First-principles data

Task: estimate the HSE06 result for HfNiAuSi2 (space group I-4m2).
Answer: computed Eg 0.00 eV

Task: estimate the r²SCAN result for MoWFe₆ (space group C2/m) (2/2 SL) (remark: doubtful).
Answer: computed Eg 0.00 eV

Q: What does HSE06+D3(BJ) give for a two-dimensional crystal of TaSe₂ (parallel bilayer, Se-on-Se stacking)?
A: The computed Eg is 0.00 eV.

Task: estimate the LDA result for Ta2AsP (space group Pmm2) (4 + 4 superlattice).
Answer: computed Eg 0.00 eV

Q: What does HSE06 give for MoAs (space group I4₁md)?
A: The computed Eg is 0.00 eV.

Task: estimate the WC result for CoIn₂ (space group P4/mmm).
Answer: computed Eg 0.00 eV

In experiments on SnSe2 (phase not stated), the band gap is 1.0 eV (single crystal, indirect, forbidden transitions, optical absorption).
Q: What does HSE06 give for SnSe₂ (space group I4̄2d)?
A: The computed Eg is 2.20 eV.

Q: What does revTPSS give for SnGeSeTe (space group R3m)?
A: The computed Eg is 0.30 eV.

Q: What does r²SCAN give for TaNbCr₄ (space group F4̄3m)?
A: The computed Eg is 0.00 eV.

Q: What does vdW-DF3-opt2 give for Ag2AlGaS4 (space group P3m1) (1 + 1 superlattice)?
A: The computed Eg is 0.93 eV.

Q: What does r²SCAN give for MnNiSe₂ (space group P4̄m2)?
A: The computed Eg is 0.00 eV.

Q: What does HSE06 give for Sc₄Ru₂LiCu (space group P4/nmm) (2/2 SL)?
A: The computed Eg is 0.00 eV.

When NbC (Fm-3m) is measured, the band gap is 0 eV (NaCl type, a metal, no gap).
Q: What does LDA give for rock-salt NbC (space group Fm-3m)?
A: The computed Eg is 0.00 eV.

Q: What does HSE06 give for Cs₂BaSrSb₂ (space group Pmma) (2/2 SL)?
A: The computed Eg is 1.65 eV.

Task: estimate the r²SCAN result for Ge₄SPoTe₂ (space group Fmm2).
Answer: computed Eg 0.29 eV

Task: estimate the mBEEF result for Co₅Pd (space group P6̄m2).
Answer: computed Eg 0.00 eV